Simulation summary

According to PBE0-D3(BJ)//ωB97M-V, the gas-phase reaction In(OEt) → InH + MeCHO (remark: not checked against measurements; the saddle lies below the separated products) has an activation enthalpy at 298 K (one step) of 126.1 kJ/mol.
At the scalar-relativistic r2SCAN level, an isolated system of one neutral strontium atom and one neutral xenon atom (lowest electronic state found, interaction energy divided by the bare nuclear Coulomb repulsion) (remark: not checked against measurements) shows a screening function (3.75 Å apart) of 1.61e-05, a screening function (4 Å apart) of 1.04e-05 and a screening function (4.4 Å apart) of 4.58e-06.
At the r2SCAN+rVV10 level, the reaction Si-O + NH3 → Si-NH2 + H-O of one molecule with one Si-O bond in vitreous SiO2 (scission of a representative 1.63 Å bond, with 4 O around the attacked silicon and 2 Si subtending 125° at the leaving oxygen) (remark: this method missed its lab check on reaction energies; a learned potential made the glass; other bonds change too) shows a free energy of reaction (each gas at 1 bar, 25 °C) of 1.50 eV, a free energy of reaction (each gas at 1 bar, 400 °C) of 2.14 eV and a free energy of reaction (each gas at 1 bar, 900 °C) of 2.94 eV.
According to LAK on r2SCAN geometries, an In atom (bonded to 6 O at 2.17 to 2.32 Å) in InGaZnO4 (amorphous, quench rate = 270 K/ps) (quenched structure 8, no defects) (remark: such values missed their lab check, which had only other elements; a learned potential made the glass) has a quadrupole coupling C_Q of ¹¹⁵In of -190 MHz.